Formula  Symmetry  System  Theory  Remark  Result  expt.
PbSi3C2Ge2  Cmm2  -  PBE  -  electronic density of states near the Fermi level (within about 0.2 eV) 0.321 states/eV per atom  -
In6Te3Se2S  Cm  +2.25% shear strain between [010] and [001]  MACE-MPA-0+D3(BJ) (machine-learned potential)  -  strain energy 0.350 meV/atom; τ_shear 0.157 GPa  -
Si4C3Ge  Amm2  +2% uniaxial strain along [001], other dimensions held  r2SCAN  -  electronic density of states near the Fermi level (within about 0.2 eV) 0.096 states/eV per atom; strain energy 4.445 meV/atom; longitudinal stress in uniaxial tension (+) or compression (−) 5.701 GPa  -
Ge2SiC  Pmm2  at 12 GPa  GFN1-xTB (tight binding)  -  cell volume per atom 16.2 A^3/atom  -
Ta2NbWMo2  Cmm2, orthorhombic  +0.5% (100) biaxial strain  PBEsol  -  cell volume per atom 16.5 A^3/atom  -
Ti4Fe2CN  P-3m1, trigonal  -  PBE  -  magnetic moment per atom 0.18 μB/atom  -
TaCrCN  R3m  -  PBEsol  doubtful  electronic density of states near the Fermi level (within about 0.2 eV) 0.265 states/eV per atom; mean carrier speed at the Fermi energy 4.437 10⁵ m/s; spin polarization P close to the Fermi level -36.15 %  -
Li4ScCo3O8  R-3m, rhombohedral  -  r2SCAN  -  maximum spin magnetic moment on a single atom 0.000 Bohr magnetons  -
SbGa2PAs2  Cm, monoclinic  -  r2SCAN  -  cell volume per atom 24.4 A^3/atom  -
cubic potassium hexabromostannate  Fm-3m, cubic  -  PET-OMat-S+D3(BJ) (machine-learned potential)  -  polycrystalline longitudinal elastic wave velocity v_l 2.556 km/s; transverse acoustic velocity v_T in polycrystalline form 1.375 km/s; Debye temperature derived from elastic moduli 142.8 K  -
Pb5C2Ge3  I-4m2  -  PBE  -  cell volume per atom 28.1 A^3/atom  -
H4FeO2Cl2  C2/m, monoclinic  -  PBE  -  maximum spin magnetic moment on a single atom 3.685 Bohr magnetons  -
CdCl2-type nickel(II) chloride  R-3m, rhombohedral  3 GPa  rev-vdW-DF2  -  unit-cell edge length a 3.401 angstrom; unit-cell parameter c 16.17 angstrom; ρ 3.985 g/cc; nearest-neighbor distance averaged over all atoms 2.361 angstrom  NiCl2 (R-3m) at ambient pressure: a = 3.47 Å, density 3.55 g/cm³
CaGa4O7  C2/c, monoclinic  uniaxial strain ε = -2% along [001]  HSE06@PBE  -  calculated minimum vertical band gap 4.101 eV  -
hafnium titanate  I4_1md, tetragonal  15 GPa  PBE  -  hole conductivity effective mass (directional harmonic mean) 1.976 mₑ  -
zinc blende ZnTe  -  -  SevenNet-l3i5 (machine-learned potential)  -  bulk elastic modulus 45 GPa  bulk modulus 51 GPa (zincblende)